Computed values

clean Si(001)-2×1, band of the wag of PH2 bonded to Ge (one mode per cell) at the reacting site after the step PH3(g) → PH2* + H* (at the two atoms of one dimer (bare Ge and bare Ge)), 2.4 nm² cell by r²SCAN+rVV10 (remark: not checked against measurements; this method's intensities are noisy on Si and Ge, and weak ones by twofold or more; the product may have lower forms) => infrared intensity (per cell, field normal to the surface) 2.1 km/mol
OH-terminated α-cristobalite SiO2(101) with 4.9 single Si-OH groups per nm², band of the O-H stretch of weakly hydrogen-bonded OH bonded to Si (one mode per cell) at the reacting site before the step O-H* + Si(nPr)Cl3 → O-SiCl3* + C3H8, in-plane cell area of 1.6 nm² by rev-vdW-DF2 (remark: not checked against measurements) => infrared intensity (per cell, field normal to the surface) 17 km/mol